DFT results

r2SCAN+rVV10 gives monoclinic Sc3Rh7P4 [#12] a median-to-maximum ratio of the plasma frequencies along the three principal axes of 0.82, a total solar absorptance of a smooth, flat surface of 46 %, a luminous transmittance in daylight (10 nm film) of 21 %, a Q_LSP (−ε′/ε″) at 633 nm of 0.00, a 633 nm reflectivity of 52 % and a polarization-dependent reflectance difference (633 nm) of 1 points.

G₀W₀@r2SCAN (with r2SCAN's spin-orbit coupling added) gives rhombohedral Bi3InSe6 [#160] a calculated minimum direct band gap (G0W0+SOC) of 0.45 eV and a smallest vertical gap minus band gap by single-shot GW including spin-orbit effects of 0.00 eV.